Calculated properties

Task: estimate the DFT-r2SCAN result for NbRu4Ta3 in I4/mmm (+1.6% uniaxial strain along [110], other dimensions held).
Answer: D(E) averaged from about 0.2 eV below to about 0.2 eV above E_F 0.798 states/eV per atom, energy relative to the unstrained structure 5.296 meV atom⁻¹ and uniaxial stress (tension positive) 6.807 GPa